Simulation summary

2H-WSSe (P6_3mc) by PBE+D3(BJ) -> lattice parameter a 3.216 angstrom, cell length c 12.44 angstrom, ρ_calc 8.794 g/cm³, mean NN distance 2.452 angstrom, avg. interlayer spacing 6.218 angstrom
FeSi-type OsSi (P2_13) by r2SCAN -> calculated E_gap 0.62 eV [experiment: band gap 0.34 eV (cubic)]
Se1 Te1 W1 (P-3m1), sheet, 2 layers by PET-OMat-S+D3(BJ) (machine-learned potential) -> cleavage energy Ecl 0.54 J m⁻²
In1 O3 Sc1 (R-3) by r²SCAN+rVV10 -> volume 12.1 Å^3/atom
ordered AlP0.5As0.5 (11-20) surface (R3m), 5.9 Å film by rev-vdW-DF2 -> ionisation energy 5.61 eV
B1 YN (001) surface, 22.1 Å film by SCAN -> ionisation energy 3.37 eV
hexagonal K3Sb by PET-OMat-S (machine-learned potential) -> ΔHf -0.41 eV per atom [experiment: formation enthalpy -188 kJ/mol, or -0.487 eV/atom (hexagonal DO18, 298 K)]
FeB-type HfSi (100) surface (Pnma), 6.8 Å film by PBEsol -> γ_surf 2.65 J m⁻²
Mo1 Os1 (11-20) surface (P-6m2), 5.5 Å film by PBEsol -> E_vac − EF 4.55 eV
ordered In0.5Ga0.5Te (P6_3mc) by HSE06@PBE -> calculated E_gap 0.74 eV
NiCu3 (Pmmm), (110) surface, 4.1 Å film by EAM (force field) -> γ_surf 2.26 J m⁻²
Cu3Al2 (C2/m), (001) surface, 4.3 Å film by PBE -> γ_surf 1.40 J m⁻²
ilmenite-type LiNbO3 (R-3), Pb substituting for Li, 1 in 8 by PBE (remark: doubtful: it includes the strain energy of another functional's geometry) -> substitutional energy 4.17 eV
ordered Cd0.5Hg0.5Te (11-20) surface (P3m1), 4.6 Å film by PET-MAD-S 1.6 (machine-learned potential) -> γ_surf 0.19 J m⁻²
ordered Ta0.5Nb0.5S2 (Cm), sheet, 1 layer by PBE+D3(BJ) -> N(E) within ~0.2 eV of EF 0.762 states/eV per atom
Ni1 Pt1 Si2 (100) surface (Pmn2_1), 3.5 Å film by r2SCAN -> E_vac − EF 4.74 eV
Al1 As1 P1 Tl1 (R3m) by PBE -> lattice parameter a 4.176 angstrom, cell length c 41.16 angstrom
Ga8Se5S3 (P3m1) by r²SCAN+D3(BJ) -> lattice parameter a 3.689 angstrom, cell length c 31.81 angstrom
C40 NbSi2 (0001) surface (P6_422), 17.5 Å film by PBEsol -> E_vac − EF 4.08 eV [experiment: NbSi2 (P6222): work function 4.18 eV (298 K)]
Al1 P1 (Cmc2_1) by GFN1-xTB (tight binding) -> volume 21.5 Å^3/atom
Mg2 Si1 (Fm-3m), Cu(Mg), 1 in 32 by r2SCAN (remark: doubtful) -> substitutional energy 1.18 eV
rhombohedral BiFeO3 (R3c), Cd substituting for Fe, 1 in 6 by PBE -> lattice parameter a 5.665 angstrom, cell length c 14.27 angstrom, average distance from the impurity site to the 6 nearest atoms 2.295 angstrom, atomic volume change ΔΩ/Ω0 3.538 %
ordered In0.5Al0.5P (11-20) surface (P3m1), 18.0 Å film by PBEsol -> γ_surf 0.70 J m⁻²
Ge1 N2 Zn1 (P3m1), C(N) (next to 1 Ge and 3 Zn), 1 in 18 by PBEsol (remark: doubtful: the moment doesn't fit the electron count, so bands are partly filled on this k-mesh) -> total magnetization of the cell 0.700 Bohr magnetons, maximum site-projected spin moment 0.092 Bohr magnetons